Computed values

- BCr<sub>2</sub>Pt<sub>6</sub> (Fm-3m, cubic): GGA-PBEsol lattice parameter along the a axis 7.989 Å, density ρ 16.74 g/cm^3, average nearest-neighbor distance 2.229 Å, shortest nearest-neighbor distance 2.059 Å